First-principles data

1. BeMg3O4 in No. 8: GGA-PBE average volume per atom 10.8 A^3/atom
2. IrO2 in P42/mnm, neutral Ir vacancy, 24-atom cell: GGA-PBEsol mean radial displacement of the defect's first coordination shell (positive outward) 0.093 angstrom, maximum host-atom displacement Δr_max 0.131 angstrom
3. FeRuCl6 in No. 146: GGA-PBE (remark: doubtful: it includes the strain energy of another functional's geometry) formation enthalpy -0.73 eV per atom
4. Ta2CaBaO6 in No. 225: GGA-PBE (remark: doubtful: it includes the strain energy of another functional's geometry) mixing energy relative to BaTaO3 and CaTaO3 in the Pm-3m structure 10.13 meV/atom
5. AgLi2Sb (100) in No. 63, 4.0 Å slab: HSE06@PBE (remark: doubtful: the step to a band edge, which was taken from another method's bands, may not hold here) computed E_gap 0.59 eV
6. TiGe2O6 in C2, (001) surface, 5.8 Å film: GGA-PBEsol specific surface energy 1.42 J m-2
7. NiFe4 (100) in No. 12, 11.6 Å slab: MACE-MPA-0 (machine-learned potential) specific surface energy 2.75 J m-2
8. 4H-tin disulfide, substitutional As on the S site (site 1 of 2), 1 in every 16 substituted: PBE+D3(BJ) cell length a 3.663 angstrom, lattice parameter c 11.72 angstrom, average nearest-neighbor distance at the 3-coordinate dopant site 2.736 angstrom, relative change in volume per atom 0.520 %